DFT results

| crystal | symmetry | theory | result |
|---|---|---|---|
| Sc₅NbN₆ | C2/m, no. 12 | r²SCAN | electric field gradient V_zz at Nb 0.52 ×10²¹ V/m²; (V_xx − V_yy)/V_zz at the Nb site 0.53; absolute value of the nuclear quadrupole coupling constant of niobium 4.00 MHz; highest Nb NQR frequency 0.651 MHz |
| LiMnBO3 | P-6 | r2SCAN+U shifted to the HSE06 gap | energy at which direct absorption first reaches 1 per micrometre 5.06 eV; calculated onset energy in excess of the band gap E_g 0.85 eV; energy at which direct absorption first reaches 10 per micrometre 6.25 eV; α_dir(589 nm) 0.00 per μm; photovoltaic efficiency limit of a 0.5 μm film from direct optical transitions 0.0 % |
| Cs₂SeBr₄ | I4/mmm, no. 139 | r2SCAN+rVV10 | average Cs Bader charge 0.85 e; average Se Bader charge 0.36 e; average Br Bader charge -0.52 e |
| Sc6AlTe2 | P-62m | r²SCAN | plasma energy 1.84 eV; RMS Fermi velocity 2.01 ×10⁵ m/s; product of resistivity and mean free path 32.4 ×10⁻¹⁶ Ω m²; minimum plasma frequency 1.35 eV; Drude plasma energy (maximum over directions) 2.56 eV; product of resistivity and electron mean free path along the most favourable axis 16.4 ×10⁻¹⁶ Ω m² |